First-principles data

Calculations on tetragonal WCo3Al2 in P4/mmm, No. 123 (+1.5% equibiaxial strain in (001)) with PET-OMat-S (machine-learned potential) yield a V/N of 12 Å^3/atom.